With r2SCAN meta-GGA, we obtain for B_i at the interstitial-type Frank partial in cubic silicon (Si) (Fd-3m) (Burgers vector 1/3⟨111⟩, line along ⟨110⟩, fault plane (111), core structure: 5/7 ring, with every atom fourfold, one defect per 15.4 Å of line) (remark: this method missed its lab check) a dislocation binding energy for a Fermi level 0.16 eV above the valence band maximum, positive if attractive of 1.91 eV and a dislocation binding energy for a Fermi level 0.42 eV above the valence band maximum, positive if attractive of 2.31 eV.

With PBE0-D3(BJ) on r2SCAN+rVV10 geometries, we obtain for one CO molecule in densified vitreous SiO2 (remark: not checked against measurements; the glass is a bond-switching model) a ΔE_sol (free gas → lowest-energy site, negative if exothermic, median over 5 cells) of -0.04 eV.

With r2SCAN+rVV10, we obtain for (Mg, Ta)-codoped w-GaN with Mg on 4.17% and Ta on 2.08% of cation sites (0 GPa, Ga45Mg2TaN48 quasirandom supercell, single configuration) an average Born effective charge of Ga perpendicular to the c axis of 2.65 e, an average Born effective charge of Ga, ∥ c of 2.78 e, an average Born effective charge of Mg perpendicular to the c axis of 1.86 e, an average Born effective charge of Mg, ∥ c of 1.98 e, an average Born effective charge of Ta perpendicular to the c axis of 3.61 e and an average Born effective charge of Ta, ∥ c of 4.27 e.

Calculations on an adlayer of Me-amd on Co/Si-terminated CoSi(100) (1.17 nm² cell, Me-amd: N,N'-dimethylacetamidinate) with rev-vdW-DF2 yield a work function Φ at 0.9 nm⁻² of 3.71 eV, an average QTAIM (Bader) charge per adsorbate at 0.9 nm⁻² of -0.65 e, a work function Φ at 1.7 nm⁻² of 3.08 eV, an average QTAIM (Bader) charge per adsorbate at 1.7 nm⁻² of -0.69 e, a work function Φ at 2.6 nm⁻² of 2.69 eV and an average QTAIM (Bader) charge per adsorbate at 2.6 nm⁻² of -0.72 e.

Calculations on the Ge–vacancy complex (Ge_Si–Va_N) in β-silicon nitride (3-coordinate N site, mean N–Si bond length 1.73 Å, spin-only moments 1 μB (charge 0) and 0 μB (charge -1), charge -1 in a higher-lying local minimum) with DD-r2SCAN + one-dimensional multiphonon theory with HSE06 coupling (remark: from an extrapolated curve; depends on where the coupling is taken; such values missed their lab check badly, and real capture can be far faster) yield a direct MPE electron capture cross section at room temperature (initial charge 0) of 7.5e-24 cm².

With LAK on r2SCAN geometries, we obtain for an O atom (bonded to 1 In and 2 Ga; 3.76 Å from the defect) at an O vacancy holding two H (charge +2; as one H on metal and a hydroxyl; the missing O was bonded to 4 In; nearest metals In at 2.0 Å, In at 2.3 Å, In at 2.4 Å, In at 2.7 Å and In at 3.6 Å) in amorphous phase of In-Ga-Zn-O with 2:1:1 cation stoichiometry (remark: such values missed their lab check; a learned potential made the glass) a NQCC C_Q for ¹⁷O of 3.72 MHz.

With DFT (PBEsol), we obtain for cubic W3Ni2N (P4_132) (r2SCAN-relaxed structure) a ⟨vF⟩ of 1.83 ×10⁵ m/s.

With LAK + Boltzmann transport with a constant mean free path, we obtain for B2 LuIr (r2SCAN-relaxed structure) (remark: the same calculation in r2SCAN missed its lab check; the mean Hall coefficient's sign depends on the scattering that is assumed) an apparent carrier concentration from the magnitude of the mean Hall coefficient at 295 K of 10.2 ×10²² cm⁻³ and a Hall mobility at 295 K divided by the mean free path in nm of 0.274 cm2/V·s.